Simulation summary

When the $\mathrm{Nb_{Ta}}$ defect in CrB-type TaB (1/14 substitution) is calculated with GGA-PBEsol, the DOS near E$_F$ (about ±0.4 eV) is 0.211 states/eV per atom.
When a neutral Nb vacancy in ScNbPd6 (P4/mmm) (32-atom cell) is calculated with AM05, the DOS near E$_F$ (about ±0.4 eV) is 0.557 states/eV per atom.
When AuNiBi (F-43m) is calculated with AM05, the DOS near E$_F$ (about ±0.4 eV) is 0.510 states/eV per atom.
We ran HSEsol on the $\mathrm{Fe_{Co}}$ defect in HfCo$_6$Si$_6$ (P6/mmm, no. 191) (with 5.56% iron) (remark: doubtful: the cells may differ in a second way, such as a distortion that only some of them made, so their differences needn't come from the stated change) and found that its DOS near E$_F$ (about ±0.4 eV) is 0.269 states/eV per atom.